Simulation summary

TiNi4Cu3 (space group I4/mmm), (100) surface, 7.3 Å film by PBEsol => surface energy 2.26 J/m^2
HRhS₂ (space group Pmn2₁), 2D slab, 3 layers by HSE06+D3 (remark: doubtful: the k-points may have missed a band edge, or a crossing of bands) => ionisation energy 6.11 eV
Ta₂Ni₃ (space group P4/nmm), (110) surface, 8.9 Å film by optPBE-vdW (remark: doubtful: it includes the strain energy of another functional's geometry) => surface energy 2.29 J/m^2
Rb2ZrCl4Br2 (space group C2/m) by PBEsol (remark: doubtful) => average electron effective mass 1.72 m_0
Hg₂Zn₂S₃Se (space group Cm) by PBEsol => transverse sound velocity vt of the polycrystalline aggregate 1.851 km/s, Debye temperature from elastic constants 218.1 K
Cs₃As (space group P6₃cm), neutral cesium-site vacancy (next to 3 As and 9 Cs), 24-atom cell, Cs-rich by PET-OMat-S (machine-learned potential) => defect formation enthalpy ΔHf 0.53 eV
UFe₈Al₄ (space group I4/mmm), cobalt at the iron position (site 2 of 2), 6.25% Co by rVV10 (remark: doubtful) => average DOS within approximately ±0.4 eV of the Fermi level 1.060 states/eV per atom, spin polarization near the Fermi level -13.13 %, maximum local spin moment 1.725 μB
Cd4ZnSTe4 (space group Imm2), (100) surface, 6.7 Å film by r2SCAN (remark: doubtful: the cells may differ in a second way, such as a distortion that only some of them made, so their differences needn't come from the stated change) => electron affinity χ 3.72 eV
WTiO4 (space group Pmc21) by PBEsol => average DOS within approximately ±0.4 eV of the Fermi level 0.455 states/eV per atom
CaMgO₂, film with its surfaces parallel to the (010) planes, about 9 Å thick by HSEsol => ionisation energy 5.34 eV
MoGaO4 (space group I41md) by MACE-MPA-0 (machine-learned potential) => K0 183 GPa
Fe₄Pt₄Ni₅ (space group P-1), neutral iron-site vacancy, 26-atom cell, from the pure elements by HSE06 (remark: doubtful: it includes the strain energy of another functional's geometry) => defect formation enthalpy ΔHf 2.07 eV
SrCaSi (space group F-43m) by MACE-MPA-0 (machine-learned potential) => formation energy from the elements -0.38 eV atom⁻¹
LaRhSb2 (space group C2/m), neutral Sb interstitial, 32-atom cell by r2SCAN+SOC => average DOS within approximately ±0.4 eV of the Fermi level 0.517 states/eV per atom
CaCuPtGe₂ (space group I-4m2) by r2SCAN+SOC => average DOS within approximately ±0.2 eV of the Fermi level 0.431 states/eV per atom
Co₃Pt₂Ni₄ (space group C2/m) by SevenNet-l3i5 (machine-learned potential) => shear modulus (VRH average) 86.54 GPa, VRH-averaged elastic modulus E 232.2 GPa, Poisson's ratio (Hill) 0.342, longitudinal sound speed in the polycrystalline material 5.404 km/s, transverse sound velocity vt of the polycrystalline aggregate 2.649 km/s, Debye temperature from elastic constants 386.9 K